First-principles data

Calculations on the (001) surface of Nb4Au in C2/m (5.4 Å film) with DFT-HSE06 yield a calculated energy band gap of 0.00 eV.
Calculations on V_Mn× (next to 8 Al and 4 Mn) in Mn₄GaAl₃ intermetallic in No. 47 (32 atoms per supercell, pure elements as reference) with DFT-PBEsol yield a formation enthalpy of 1.27 eV.
Calculations on In_Fe (next to 4 Fe and 4 Ge) in D03 Fe₃Ge (with 16.7% indium) with DFT-PBEsol yield an average bond length at the dopant site (8 nearest neighbors) of 2.663 Å and a per-atom volume change ΔV/V0 of 15.56 %.
Calculations on Te substituting for Ni in O1-NiO2 in P-3m1 (1 in 9) with r2SCAN+rVV10 yield a total magnetic moment per cell of 2 μB and a maximum site-projected spin moment of 0.349 μB.
With DFT-HSE06, we obtain for BaEu₃H₄Cl₄ in No. 107 an electron effective mass m* of 0.54 m_0.
Calculations on As_C (site 1 of 3) in Si₄C₃Ge in No. 31 (on 1 of 12 sublattice sites) with DFT-PBEsol yield a density of electronic states g(E) within roughly 0.4 eV on either side of the Fermi level of 0.187 states/eV per atom.
Calculations on CsScGeBr₆ in No. 149 with DFT-PBEsol (remark: without LO-TO splitting) yield a top zone-centre optical mode of 254 cm-1.
With rVV10, we obtain for Ca2MnRe3O16 in Cm a ΔEf of -2.09 eV/atom.
With DFT-PBEsol, we obtain for Ni_Co in TaRuCoAl intermetallic in No. 216 (on 1 of 8 sublattice sites) a lattice parameter along the a axis of 6.027 Å, an average bond length at the dopant site (8 nearest neighbors) of 2.608 Å and a per-atom volume change ΔV/V0 of 0.144 %.
Calculations on a (1 1 0) slab of WMoAl₂ intermetallic in No. 99 (4.6 Å thick film) with r2SCAN+rVV10 yield a work function Φ of 4.55 eV.
With SOGGA, we obtain for a neutral Se vacancy in Lu2O2Se in P63/mmc (30-atom cell, from the pure elements) (remark: doubtful: it includes the strain energy of another functional's geometry) a formation enthalpy of 4.34 eV.
Calculations on a (112̄0) slab of sodium strontium oxide (Na₂SrO₂) in No. 164 (11.2 Å thick film) with DFT-HSE06 yield an ionisation energy of 4.31 eV.
Calculations on the MgBiS₂Br(1 0 0) surface in No. 12 (18.9 Å thick film) with vdW-DF-C09 yield a calculated direct gap Eg,dir of 1.321 eV.
With HSEsol, we obtain for the (100) surface of RbLiCl2 in Cmcm (10.2 Å film) (remark: doubtful: it includes the strain energy of another functional's geometry) a surface energy γ of 0.25 J m⁻².
Calculations on N_S (site 5 of 7) in cadmium zinc sulfide (Cd₂Zn₅S₇) in No. 160 (on 1 of 21 sublattice sites) with r2SCAN+D4 (remark: doubtful: the moment doesn't fit the electron count, so bands are partly filled on this k-mesh) yield a total magnetic moment per cell of 0.742 μB and a maximum site-projected spin moment of 0.135 μB.
With DFT-PBEsol, we obtain for Zr₄Zn₂InGa intermetallic in No. 65 a density of 7.519 g cm⁻³, a mean distance to the closest neighbouring atom of 2.942 Å, an average distance between In and its 12 nearest neighbours of 3.000 Å and an average distance between Ga and its 12 nearest neighbours of 2.973 Å.
Calculations on Zr4Au4Al3Ga in P-43m with DFT-PBEsol yield a volume of 20.3 Å³ per atom.
Calculations on V_Ti× (14-fold site) in Ti₇Al₆ intermetallic in No. 166 (52-site supercell, μ_Ti at the Ti-rich limit) with DFT-r2SCAN yield a formation enthalpy of 2.25 eV.
With DFT-HSE06, we obtain for InTaOBr4 in C2 an electron effective mass m* of 0.71 m_0.
With r2SCAN+SOC, we obtain for Hg_Al in zirconium aluminum antimonide (Zr₅AlSb₃) in No. 193 (on 1 of 4 sublattice sites) a density of electronic states g(E) within roughly 0.4 eV on either side of the Fermi level of 0.457 states/eV per atom.
Calculations on Ti_Ni× (site 1 of 3) in TiNi₇ intermetallic in No. 187 (24-atom simulation cell) with r2SCAN+rVV10 yield a density of electronic states g(E) within roughly 0.4 eV on either side of the Fermi level of 0.981 states/eV per atom, a spin polarization near the Fermi level of -41.61 %, a total magnetic moment per cell of 4.662 μB and a maximum site-projected spin moment of 0.766 μB.
Calculations on the Mn₂Ag₂AsS₆(1 1 0) surface in No. 12 (5.1 Å thick film) with DFT-HSE06 (remark: not the ground state) yield a magnetic moment of 0.82 μB/atom.
Calculations on Te_I in NbSe₂IBr in No. 2 (on 1 of 6 sublattice sites) with GW (G0W0@r2SCAN) yield a calculated largest gap near EF of 0.825 eV and a calculated energy gap between occupied and unoccupied states of 0.760 eV.
With r2SCAN+rVV10+SOC, we obtain for Zr_Ir in NbIr intermetallic in No. 123 (on 1 of 16 sublattice sites) an energy of substitution of 1.32 eV.